First-principles data

When the (110) surface of cubic InZnPt (space group No. 216) (8.7 Å thick layer) is calculated with PET-OMAD-S (machine-learned potential), the surface energy is 0.9 J/m^2.
We ran r²SCAN on Co on the Ni site in tetragonal GaNi2Sc3 (space group No. 123) (substituted fraction x = 1/8) and found that its a-axis lattice constant is 3.200 Å, its cell parameter along the c axis is 9.708 Å, its average distance from the dopant site to its 8 nearest neighbors is 2.725 Å and its lattice volume change on a per-atom basis is -0.340 %.
We ran HSE on the (001) surface of orthorhombic Na3BrI2 (space group No. 71) (13.3 Å thick layer) and found that its E_vac − E_VBM is 6.4 eV.
When Pt substituting for Si in SiO2 (space group I-42d) (1 in 16) is calculated with TASK, the total spin magnetic moment of the cell is 1.999 μB and the largest local magnetic moment (spin contribution) is 1.028 μB.